Computed values

α-calcium fluoride, Pd interstitial defect (Pd_i) | r²SCAN | nearest-neighbour Pd–F distance, charge state +2: 2.20 Å | nearest-neighbour Pd–F distance, charge state +1: 2.21 Å | nearest-neighbour Pd–Ca distance, charge state -2: 2.51 Å